Simulation summary

Compound; Space group; Functional; Volume [Å³/atom]
Ca₄SbTe₂Cl; I4/mmm; r²SCAN; 31.3